α-cristobalite SiO2(101) with 4.9 single silanols per nm², reaction O-TaCl2(OH)2* + H2O → O-TaCl(OH)3* + HCl (co-reactant's ligand exchange; following O-H* + TaCl5 → O-TaCl4* + HCl and then O-TaCl4* + H2O → O-TaCl3(OH)* + HCl and then O-TaCl3(OH)* + H2O → O-TaCl2(OH)2* + HCl; the grafted Ta is bonded to one O and one OH of the surface), 1.63 nm² cell | r2SCAN+rVV10 (remark: the saddle may be that of another motion) | zero-point vibrational energy (ZPVE) correction to the barrier from the adsorbed state: -0.14 eV | ΔE_ZPE of the TS, referenced to infinitely separated reactants: -0.02 eV
H/AlN(0001), reaction H2O(g) + H* → OH* + H2(g) (exchange with a surface group; the molecule's H atom bonds to the surface group's H atom, and the rest of the molecule stays on the surface) at a surface Al atom, θ_H = 0.75 ML, cell area 1.00 nm² | r2SCAN+rVV10 (remark: the saddle covers only a later part of the step; the saddle may be that of another motion) | ZPE contribution to the surface reaction barrier E_a, referenced to the adsorbed reactant: -0.12 eV | ZPE contribution to the saddle-point energy relative to the separated reactants: -0.01 eV
bare amorphous Al2O3, etch step NF3(g) → 2 F (each on 1 Al) + NF (on 2 Al and 2 O), with the surface's Al-O formed, and Al-O parted (NF3 breaking its N-F bond), 1.11 nm² cell | r2SCAN+rVV10 (remark: one patch of a glass that a learned potential made) | zero-point contribution to the activation barrier measured from the adsorbed reactant: -0.03 eV | vibrational zero-point correction to the saddle-point energy relative to the infinitely separated reactants: 0.01 eV | zero-point energy correction to the adsorption energy prior to reaction: 0.05 eV | ZPE correction to ΔE_rxn (product relative to separated reactants): 0.05 eV
otherwise bare GaSb(110), reaction SH* → S* + H* (decomposition of an adsorbed fragment; the group's H moves to a surface Sb atom that is three or more bonds from its site, and its S atom bonds to a surface Sb atom that is bonded to its site) at two bonded surface atoms (Ga-SH and Sb-H), lateral cell area of 1.58 nm² | r2SCAN+rVV10 | zero-point correction to the activation barrier: -0.05 eV | ΔE_ZPE of the reaction: -0.04 eV
clean Ge(111)-2×2 adatom surface, reaction SiCl4(g) → SiCl3* + Cl* (dissociative adsorption; SiCl3 goes to the Ge rest atom and Cl to the Ge adatom) at an adatom and the nearest rest atom (bare Ge and bare Ge), lateral cell area of 1.66 nm² | r2SCAN+rVV10 | ZPE contribution to the surface reaction barrier E_a, referenced to the adsorbed reactant: -0.01 eV | ZPE contribution to the saddle-point energy relative to the separated reactants: 0.00 eV | ZPE correction to the adsorption energy of the unreacted adsorbed state: 0.01 eV | ZPE(product) − ZPE(separated reactants): 0.02 eV
Si₀.₅Ge₀.₅(100)(2×1) with one Cl per dimer atom, etch step Cl(g) → Cl (on its neighbour Si), with none of the surface's bonds parted (the first reaction of Cl• near the Ge-Si back bond of (*Si)2(*SiCl)GeCl), near the site: one Si atom starts bonded to Si at 2.35, Ge at 2.38, Ge at 2.40, Ge at 2.40 Å, 1.22 nm² cell | r2SCAN+rVV10 (remark: its electronic state is in doubt; one random arrangement of the alloy; the etchant has already bound at the start; the saddle may be that of another motion) | ΔZPE from the path's initial state to the transition state: -0.01 eV
glassy AlF₃, ligand transfer F* + Sn(acac)2 → acac* + SnF(acac), which hands acac to a top Al atom (originally bonded to 5 F), A = 1.39 nm² per surface cell | r2SCAN+rVV10 (remark: one site of one small amorphous model; the saddle may be that of another motion) | zero-point energy contribution to the activation energy from the adsorbed state: -0.02 eV | change in zero-point energy from the separated reactants to the transition state: -0.02 eV
clean Si(001)-(2×1) with a top layer of As, reaction Ga (adatom) + As (top layer) → Ga (top layer) + As (adatom) (an adatom's exchange into the top layer), lateral cell area of 2.36 nm² | r2SCAN+rVV10 | zero-point correction to the activation barrier: -0.01 eV | ΔE_ZPE of the reaction: 0.00 eV
silicon (100) surface in the 2×1 reconstruction with one fluorine atom at each end of every dimer, etch step (*Si)2(*SiF)SiF + CF3(g) → (*Si)(*SiF)SiF(CF3) + *Si• (CF3• breaking the Si-Si back bond), 1.18 nm² slab model | r2SCAN+rVV10 | zero-point contribution to the activation barrier measured from the adsorbed reactant: -0.01 eV | vibrational zero-point correction to the saddle-point energy relative to the infinitely separated reactants: 0.01 eV | zero-point energy correction to the adsorption energy prior to reaction: 0.02 eV | ZPE correction to ΔE_rxn (product relative to separated reactants): 0.03 eV
amorphous HfOF2, ligand transfer F* + AlCl(CH3)2 → Cl* + AlF(CH3)2, which hands Cl to a top Hf atom (originally bonded to 6 F), 1.39 nm² cell | r2SCAN+rVV10 (remark: one site of one small amorphous model) | zero-point energy contribution to the activation energy from the adsorbed state: 0.01 eV | change in zero-point energy from the separated reactants to the transition state: 0.06 eV | ZPE correction to the adsorption energy before reaction: 0.05 eV | ZPVE correction to ΔE_rxn (separated products relative to separated reactants): 0.00 eV
GaAs(110) clean surface, reaction N2H4 → NHNH2* + H* (dissociative adsorption), lateral cell area of 1.35 nm² | r2SCAN+rVV10 | ZPE contribution to the surface reaction barrier E_a, referenced to the adsorbed reactant: -0.19 eV | ZPE contribution to the saddle-point energy relative to the separated reactants: -0.10 eV | ZPE correction to the adsorption energy of the unreacted adsorbed state: 0.09 eV | ZPE(product) − ZPE(separated reactants): -0.05 eV